Computed values

compound  case  method  remark  result
the reaction BOC(CH3)(CHC(CH3)(O))* → acac* + B* on Ru(10-11)  acac: acetylacetonate  harmonic transition-state theory on RPBE//rev-vdW-DF2  the barrier may be too low, as DFT didn't follow the whole path  log10 of the forward rate coefficient in s⁻¹ at 200 °C 1.3; log10 of the forward rate coefficient in s⁻¹ at 300 °C 3.3; log10 of the forward rate coefficient in s⁻¹ at 400 °C 4.7; lg(k_rev/s⁻¹) at 300 °C, site-normalised, unit coverages 3.3
the reaction CH3CH(CH3)OH* → CH3CH(CH3)O* + H* on Mo(110)  -  harmonic transition-state theory on rev-vdW-DF2  this method missed its lab check on barriers  log10 of the forward rate coefficient in s⁻¹ at 200 °C 11.7; log10 of the forward rate coefficient in s⁻¹ at 300 °C 12.0; log10 of the forward rate coefficient in s⁻¹ at 400 °C 12.1; lg(k_rev/s⁻¹) at 300 °C, site-normalised, unit coverages -2.5; log10 of the reactive sticking coefficient at 300 °C 0.0